Task: estimate the DFT-r2SCAN result for Al3 Pt2 (P63/mmc) (external pressure of 3 GPa).
Answer: volumetric change -1.986 %

Q: What does DFT-r2SCAN give for As3 Ga1 In5 N3 (P3m1) (external pressure of 5 GPa)?
A: The volumetric change is -4.269 %.

Task: estimate the DFT-r2SCAN result for Cu1 Hf1 Ru2 (P4/mmm) (external pressure of 8 GPa).
Answer: volumetric change -3.317 %

Task: estimate the DFT-HSE06 result for Bi1 Cs1 Sr1 (P4/nmm) (external pressure of 2 GPa).
Answer: volumetric change -10.31 %

Task: estimate the DFT-r2SCAN result for rosiaite-type NiSb2O6 (P-31m) (external pressure of 1.5 GPa).
Answer: volumetric change -1.037 %

Task: estimate the DFT-HSE06 result for C2 Ni1 O6 Pb1 (R-3m) (external pressure of 7.5 GPa).
Answer: volumetric change -7.110 %

Q: What does DFT-r2SCAN give for anti-CdI2-type CTa2 (external pressure of 2.5 GPa)?
A: The volumetric change is -0.888 %.

Q: What does DFT-r2SCAN give for Se1 Sn3 Te2 (I4/mmm) (external pressure of 4 GPa)?
A: The volumetric change is -7.030 %.

Task: estimate the HSE06+D3 result for C4 F6 (R-3m) (external pressure of 1.5 GPa).
Answer: volumetric change -11.37 %

Q: What does DFT-r2SCAN give for Nb5C4N (R-3m) (at 2.5 GPa)?
A: The volumetric change is -0.796 %.

Task: estimate the DFT-r2SCAN result for Hf5 N8 Sc2 Zr1 (I4/mmm) (external pressure of 6 GPa).
Answer: volumetric change -2.114 %

Q: What does DFT-PBEsol give for Au1 Ni2 Pd9 (P4/mmm) (external pressure of 12 GPa)?
A: The volumetric change is -5.065 %.

Q: What does HSE06+D3 give for CS14 (R-3m) (at 0.5 GPa)?
A: The volumetric change is -6.800 %.

Task: estimate the DFT-HSE06 result for NaLiSc2S4 (P3m1) (at 8 GPa).
Answer: volumetric change -10.50 %

Task: estimate the DFT-r2SCAN result for Pb2 Si3 Sn3 (P3m1) (external pressure of 1 GPa).
Answer: volumetric change -1.923 %

Task: estimate the r2SCAN+D3(BJ) result for O3 Se1 (P-421c) (external pressure of 4 GPa).
Answer: volumetric change -13.19 %